Computed values

| crystal | symmetry | system | theory | result |
|---|---|---|---|---|
| MnCo4Ni8 | C2/m | (1 0 0) surface, d_slab = 7.8 Å | HSE06 | density of states within about 0.2 eV of the Fermi level 0.198 states/eV per atom; spin polarisation near the Fermi level 8.32 %; largest spin moment on one atom 3.904 μB |
| Ca4Mg | P-421c | (1 1 0) surface, d_slab = 19.9 Å | PBEsol | density of states within about 0.2 eV of the Fermi level 1.188 states/eV per atom |
| B19 WIr | Pmma | (110) surface, 3.5 Å film | vdW-DF-C09 | density of states within about 0.2 eV of the Fermi level 0.862 states/eV per atom |
| SrPd4Bi2 | - | film with its surfaces parallel to the (001) planes, ~11 Å thick, indexed on the ordered crystal's axes, outermost Bi replaced by As | HSE06 | density of states within about 0.2 eV of the Fermi level 0.413 states/eV per atom |
| MgScRhZn | F-43m | (1 1 0) surface, d_slab = 4.5 Å | BEEF-vdW | density of states within about 0.2 eV of the Fermi level 0.991 states/eV per atom |
| Hf2ZrNbN4 | P-6m2 | (11-20) surface, 7.7 Å film | r2SCAN+SOC | density of states within about 0.2 eV of the Fermi level 0.413 states/eV per atom |
| V4Cr | R-3m | - | r2SCAN+rVV10 | density of states within about 0.2 eV of the Fermi level 1.301 states/eV per atom |
| Ru2CoNiAl4 | I4/mmm | (100) surface, 4.2 Å film | HISS | density of states within about 0.2 eV of the Fermi level 0.473 states/eV per atom |
| Ta5Pt | Cmmm | - | r2SCAN | density of states within about 0.2 eV of the Fermi level 0.730 states/eV per atom |
| Hf4TiC5 | I4/m | - | rev-vdW-DF2 | density of states within about 0.2 eV of the Fermi level 0.134 states/eV per atom |
| Nb2NiAs | P21/m | (0 1 0) surface, d_slab = 7.2 Å | r2SCAN | density of states within about 0.2 eV of the Fermi level 0.838 states/eV per atom |
| Ba3Cu2O6 | I4/mmm | (1 0 1) surface, d_slab = 3.8 Å | optPBE-vdW | density of states within about 0.2 eV of the Fermi level 0.875 states/eV per atom |
| AuBi | Fm-3m | - | r2SCAN+SOC | density of states within about 0.2 eV of the Fermi level 0.504 states/eV per atom; mean Fermi velocity 11.71 10⁵ m/s |
| La2IrAg | R-3m | (10-10) surface, 12.1 Å film | optB88-vdW | density of states within about 0.2 eV of the Fermi level 0.761 states/eV per atom |
| Ti3Mo3Al2 | R32 | (10-10) surface, 8.1 Å film | r2SCAN+SOC | density of states within about 0.2 eV of the Fermi level 0.928 states/eV per atom |
| TaMoN | R3m | (11-20) surface, d_slab = 5.9 Å | BEEF-vdW | density of states within about 0.2 eV of the Fermi level 0.636 states/eV per atom |